DFT results

Crystal & Space group & Case & Method & Remark & Result \\
\hline
TaRe3S5Te3 & Pm & - & MS-B86bl & - & density of electronic states g(E) within roughly 0.4 eV on either side of the Fermi level 0.264 states/eV per atom \\
MgAl2S4 & No. 166 & - & rev-vdW-DF2 & - & c13 15.40 GPa; c33 53.32 GPa; c44 12.96 GPa; VRH Poisson's ratio 0.273 \\
BaSrGeAs2 & P21 & +1.5% biaxial strain in the (001) plane & PBEsol & - & volume 29.3 Å³/atom \\
CaFeNiSi2 & No. 22 & - & PBEsol & - & volume 14.7 Å³/atom \\
Nb8Mn & No. 139 & - & GFN1-xTB (tight binding) & - & volume 18.0 Å³/atom \\
Hf3Se4Te2 & No. 12 & at 1 GPa & HSE06+D3(BJ) & - & computed minimum direct band gap 0.746 eV \\
MnNi3Ga2 & P-3m1 & spins up-up-down & LDA & - & magnetic moment per atom 0.21 μ_B/atom \\
VAg8 & No. 139 & ferromagnetic & BEEF-vdW & - & density of electronic states g(E) within roughly 0.4 eV on either side of the Fermi level 0.616 states/eV per atom; electron spin polarization in an energy window around E_F 48.08 %; maximum local spin moment 2.801 μ_B \\
AgCd6Sn & No. 123 & - & PET-MAD-S 1.6 (machine-learned potential) & - & G_VRH 8.04 GPa; Hill Young's modulus E_H 23.03 GPa; c11 82.73 GPa; c12 45.30 GPa; c13 43.15 GPa; c33 81.87 GPa \\
Al2TeO6 & P-31m & +1.5% biaxial strain in the (11-20) plane & PET-OMAD-S (machine-learned potential) & - & volume 9.8 Å³/atom \\
CoPt4Fe3 & No. 139 & - & SOGGA & not the ground state; doubtful: the cells may be in different spin or electronic states, so their differences needn't come from the stated change & volume 13.0 Å³/atom \\
Hf2ZrSe4Te2 & Cm & at 2 GPa & r²SCAN+D3(BJ) & - & longest Te–neighbour distance in the first coordination sphere 2.880 Å; volume strain ε_V -5.701 % \\
C2H6Cd & P21/c & - & optB88-vdW & - & computed minimum direct band gap 3.921 eV \\
Hg3S2Se & No. 186 & under biaxial strain of +2% in the (0001) plane & B1WC & - & computed energy gap 0.00 eV \\
Mo2SSe3 & No. 156 & under biaxial strain of +3% in the (0001) plane & rev-vdW-DF2 & - & lowest Γ-point phonon frequency excluding acoustic modes (imaginary reported as negative) 26.91 cm-1 \\
Ta2Re2S7Te & No. 156 & - & rev-vdW-DF2 & - & volume 19.3 Å³/atom \\